Simulation summary

Compound; System; Functional; Remark; Result
gaseous Se(NiPr2)2; -; PBE0-D3(BJ); -; "d_min(Se-N), central atom to ligand 1.808 Å; maximum Se-N distance between the central atom and its ligands 1.834 Å; q_IAO of the central Se 0.43 e; central-atom Se charge from Bader charge analysis 0.76 e"
(2×2)-O_hcp/Ru(0001) at θ_O = 0.25; "C atom (bonded to H, 2 C and Ru; one of 7 alike) of intact adsorbed Ru(EtCp)2, coverage 0.99 per nm²"; PBEsol ΔSCF on r2SCAN+rVV10 geometries; "its lab check passed, but had no case like this; the hole is probably overscreened in this small cell"; C 1s BE (vs. E_F, one-point calibration to experiment) 284.73 eV